TiHfSe4 (Cmmm) by PET-MAD-S 1.6 (machine-learned potential) => heat of formation -1.3 eV/atom
MoSSe, free-standing 2D crystal, biaxial in-plane strain ε = +4.8% by revPBE => IP 5.3 eV
Sn3Ag2Au3Ni4 (P-3m1) by MACE-MPA-0 (machine-learned potential) => second-order elastic constant C44 18.14 GPa, Poisson's ratio (Voigt–Reuss–Hill average) 0.428, polycrystalline longitudinal sound velocity 3.371 km/s, polycrystalline shear wave velocity 1.196 km/s, Debye temperature (elastic) 159.3 K
FeLaSi (P4/nmm), -1% [110] uniaxial strain by MACE-MPA-0 (machine-learned potential) => volume 19 Å^3/atom
MoSeTe (P6_3mc), (0001) biaxial strain, ε = -0.5% by PBE+D3(BJ) => strain perpendicular to the (0001) plane 0.214 %
CsKO (F-43m), -0.8% biaxial strain in the (111) plane by LDA => static dielectric constant κ 11
GaAlN2 (Cm), Cm order with 44% unlike pairs by PBE+D3 (remark: doubtful: it includes the strain energy of another functional's geometry) => heat of formation -1.0 eV/atom
AlFeLa2O6 (R-3), (0001) biaxial strain, ε = -0.75% by PBE (remark: not the ground state) => volume 12 Å^3/atom
In2Fe4NbTa (R-3m), (0001) biaxial strain, ε = +1.2% by PBE => E(ε) − E(0) 4.448 meV atom⁻¹, direction-averaged in-plane stress σ_ip (positive for tension) 4.367 GPa
Al2Mn2BaO6 (I-42m) by PBE+U => unit cell dimension a 10.18 Å, c 7.314 Å
NaPdPSe4 (I4/mcm) by PBEsol => electron effective mass 0.40 m_0
NiPt2Si6 (P-3m1) by PET-OMat-S (machine-learned potential) => lowest optical phonon frequency at Γ (imaginary shown as negative) 15.23 cm^-1
Pd3Co2Fe2 (I4mm) by LDA => density of states within about 0.2 eV of the Fermi energy 0.931 states/eV per atom, spin polarization around the Fermi energy -66.72 %, largest local spin magnetic moment μ_spin 2.882 Bohr magnetons
NbTaP2 (P3m1) by PBEsol => calculated density 7.433 g cm⁻³, mean distance to the closest neighbouring atom 2.400 Å, unit cell dimension a 3.348 Å, c 7.730 Å, average distance from the P site to its 4 nearest neighbors 2.419 Å
Sb2Hf2O7 (Fd-3m) by PBEsol => hole effective mass (harmonic mean over directions) 1.734 m_0, isotropic shear modulus μ (Hill approximation) 76.98 GPa, Hill Young's modulus E_H 199.6 GPa, second-order elastic constant C11 277.4 GPa, second-order elastic constant C12 106.1 GPa
ZnGa (P-6m2), constrained to the CdZn lattice by PBEsol => lowest optical phonon frequency at Γ (imaginary shown as negative) 36.50 cm^-1